First-principles data

DFT (LDA) gives CTi₃Zn in P6₃/mmc a mean density of states in a window of roughly ±0.2 eV centred on EF of 0.757 states/eV per atom.
r2SCAN+D3(BJ) gives BeCdS₄Zn₂ in P3m1 (+6.75% shear, axes [11̄00] and [0001]) a direction-averaged optical dielectric constant of 5.351 and an orientationally averaged refractive index in the long-wavelength limit of 2.313.
DFT-HSE06 gives C₅MoNbW₃ in P3m1 a mean density of states in a window of roughly ±0.2 eV centred on EF of 0.207 states/eV per atom.
DFT-HSE06 gives molybdenum in Im3̄m ((110)-plane biaxial strain: -1.6%) a mean density of states in a window of roughly ±0.2 eV centred on EF of 0.446 states/eV per atom and an average vF of 9.811 10⁵ m/s.
AM05 gives WC-type niobium nitride in P6̄m2 (uniaxially strained by -3% along [112̄0]) (remark: without LO-TO splitting) a highest optical phonon frequency at Γ of 560 cm-1.
DFT-r2SCAN gives W3Rh in Pm-3n a volumetric mass density of 17.61 g/cm³, an average nearest-neighbor distance ⟨dNN⟩ of 2.563 Å, a lattice parameter a of 4.978 Å and a mean distance between the tungsten site and the 14 closest atoms of 2.893 Å.
vdW-DF2 gives F₆NO₂V in Cmmm (under an applied pressure of 1 GPa) a cell volume per atom of 11.7 A^3/atom.
DFT-HSE06 gives Br₃Cs₂IPb in I4mm a calculated energy band gap of 2.81 eV.